With scalar-relativistic PBE0, we obtain for a single gas-phase pair of neutral Ga and Re atoms (lowest-energy spin-unrestricted solution found) (remark: unlike r2SCAN's) a net number of unpaired spins (1.2 Å apart) of 0.00.